Task: estimate the DFT (r2SCAN) result for Cu$_{2}$AuZn [P4/mmm, tetragonal].
Answer: ω$_{p}$ 8.55 eV, root mean square (RMS) electron velocity on the Fermi surface 11.6 ×10⁵ m/s, ρλ 8.00 ×10⁻¹⁶ Ω m², smallest intraband plasma frequency 8.16 eV, largest principal plasma frequency 8.74 eV and ρ$_{0λ}$ along the best axis 7.85 ×10⁻¹⁶ Ω m²

Task: estimate the DFT (r2SCAN) result for Nb$_{6}$MnAl$_{2}$ [P$\bar{6}$2m, hexagonal].
Answer: ω$_{p}$ 3.71 eV, root mean square (RMS) electron velocity on the Fermi surface 3.48 ×10⁵ m/s, ρλ 13.2 ×10⁻¹⁶ Ω m², smallest intraband plasma frequency 2.23 eV, largest principal plasma frequency 5.59 eV and ρ$_{0λ}$ along the best axis 6.04 ×10⁻¹⁶ Ω m²

Task: estimate the DFT (r2SCAN) result for BaIr$_{2}$PdGa$_{4}$ [R$\bar{3}$m, rhombohedral].
Answer: ω$_{p}$ 4.63 eV, root mean square (RMS) electron velocity on the Fermi surface 7.02 ×10⁵ m/s, ρλ 18.1 ×10⁻¹⁶ Ω m², smallest intraband plasma frequency 1.91 eV, largest principal plasma frequency 5.51 eV and ρ$_{0λ}$ along the best axis 13.4 ×10⁻¹⁶ Ω m²

Task: estimate the DFT (r2SCAN) result for Hf$_{5}$MnSb$_{2}$ [I4/mcm, tetragonal].
Answer: ω$_{p}$ 2.96 eV, root mean square (RMS) electron velocity on the Fermi surface 3.05 ×10⁵ m/s, ρλ 19.3 ×10⁻¹⁶ Ω m², smallest intraband plasma frequency 2.25 eV, largest principal plasma frequency 4.02 eV and ρ$_{0λ}$ along the best axis 11.6 ×10⁻¹⁶ Ω m²

Q: What does DFT (r2SCAN) give for CaPdZn$_{3}$ [Cmcm, orthorhombic]?
A: The ω$_{p}$ is 4.49 eV, the root mean square (RMS) electron velocity on the Fermi surface is 5.97 ×10⁵ m/s, the ρλ is 16.0 ×10⁻¹⁶ Ω m², the smallest intraband plasma frequency is 3.87 eV, the largest principal plasma frequency is 5.03 eV and the ρ$_{0λ}$ along the best axis is 12.7 ×10⁻¹⁶ Ω m².

Q: What does DFT (r2SCAN) give for Hf4NiZn3 [P4/mmm]?
A: The ω$_{p}$ is 2.58 eV, the root mean square (RMS) electron velocity on the Fermi surface is 2.99 ×10⁵ m/s, the ρλ is 24.5 ×10⁻¹⁶ Ω m², the smallest intraband plasma frequency is 1.21 eV, the largest principal plasma frequency is 3.05 eV and the ρ$_{0λ}$ along the best axis is 17.8 ×10⁻¹⁶ Ω m².

Task: estimate the DFT (r2SCAN) result for Ta$_{2}$RuRh [C2/m, monoclinic].
Answer: ω$_{p}$ 3.76 eV, root mean square (RMS) electron velocity on the Fermi surface 3.97 ×10⁵ m/s, ρλ 15.1 ×10⁻¹⁶ Ω m², smallest intraband plasma frequency 2.73 eV, largest principal plasma frequency 4.56 eV and ρ$_{0λ}$ along the best axis 11.0 ×10⁻¹⁶ Ω m²

Q: What does r2SCAN+rVV10 give for Ag$_{2}$PdGeSe$_{4}$ [I$\bar{4}$, tetragonal]?
A: The ω$_{p}$ is 2.62 eV, the root mean square (RMS) electron velocity on the Fermi surface is 2.99 ×10⁵ m/s, the ρλ is 23.8 ×10⁻¹⁶ Ω m², the smallest intraband plasma frequency is 2.61 eV, the largest principal plasma frequency is 2.63 eV and the ρ$_{0λ}$ along the best axis is 22.9 ×10⁻¹⁶ Ω m².

Task: estimate the DFT (r2SCAN) result for TiTaVIr [F$\bar{4}$3m, cubic].
Answer: ω$_{p}$ 4.17 eV, root mean square (RMS) electron velocity on the Fermi surface 4.16 ×10⁵ m/s, ρλ 12.7 ×10⁻¹⁶ Ω m² and spin polarization P of the electric current -73 %

Q: What does DFT (r2SCAN) give for MgPdPtAl [F$\bar{4}$3m, cubic]?
A: The ω$_{p}$ is 7.83 eV, the root mean square (RMS) electron velocity on the Fermi surface is 9.93 ×10⁵ m/s and the ρλ is 8.21 ×10⁻¹⁶ Ω m².

Task: estimate the DFT (r2SCAN) result for BaCaSn$_{2}$ [Cmcm, orthorhombic].
Answer: ω$_{p}$ 1.77 eV, root mean square (RMS) electron velocity on the Fermi surface 3.61 ×10⁵ m/s, ρλ 59.7 ×10⁻¹⁶ Ω m², smallest intraband plasma frequency 1.58 eV, largest principal plasma frequency 1.96 eV and ρ$_{0λ}$ along the best axis 50.4 ×10⁻¹⁶ Ω m²

Q: What does DFT (r2SCAN) give for ZrIr [Cmcm, orthorhombic]?
A: The ω$_{p}$ is 4.60 eV, the root mean square (RMS) electron velocity on the Fermi surface is 4.76 ×10⁵ m/s, the ρλ is 11.7 ×10⁻¹⁶ Ω m², the smallest intraband plasma frequency is 3.36 eV, the largest principal plasma frequency is 5.61 eV and the ρ$_{0λ}$ along the best axis is 8.34 ×10⁻¹⁶ Ω m².